GaN, pair made of a cadmium atom occupying a gallium lattice site and the gallium self-interstitial, spin-1/2 center with charge +1, near-Cs symmetry; PBEsol on HSE06 geometries (remark: this charge is never the stable one); net unpaired spin on all cadmium atoms combined: 0.02 electrons; net unpaired spin on all gallium atoms combined: 0.39 electrons; net unpaired spin on all nitrogen atoms combined: 0.59 electrons
β-Ga2O3, cadmium atom occupying a gallium lattice site, charge +1, spin 1, on the Ga site with 6 O at a mean 2.00 Å, about Cs symmetry; r²SCAN on HSE06 geometries; net unpaired spin on all cadmium atoms combined: 0.20 electrons; net unpaired spin on all gallium atoms combined: -0.03 electrons; net unpaired spin on all oxygen atoms combined: 1.83 electrons
GaP, pair made of a cadmium atom occupying a gallium lattice site and a cadmium atom occupying a gallium lattice site, defect charge -1, electron spin 1/2, point symmetry close to C_2v; r²SCAN on HSE06 geometries; net unpaired spin on all cadmium atoms combined: 0.07 electrons; net unpaired spin on all gallium atoms combined: 0.04 electrons; net unpaired spin on all phosphorus atoms combined: 0.89 electrons
zincblende Si0.5Ge0.5, cadmium atom occupying a silicon lattice site, ordered alloy, charge state -1, S = 1/2, approximately Cs symmetry; hybrid DFT (HSE06) (remark: sensitive to the k-mesh); net unpaired spin on all cadmium atoms combined: 0.11 electrons; net unpaired spin on all germanium atoms combined: 0.63 electrons; net unpaired spin on all silicon atoms combined: 0.27 electrons